ωB97X-D3(BJ) predicts that the addition reaction VOCl3 + SiH4 → V(SiH3)(OH)Cl3 in the gas phase (remark: a species has a lower, rearranged form) has a Hirshfeld charge at the V center of the product of 0.33 e.
ωB97X-D3(BJ) gives the addition reaction VOCl3 + NH3 → V(NH2)(OH)Cl3 in the gas phase a Hirshfeld charge at the V center of the product of 0.44 e.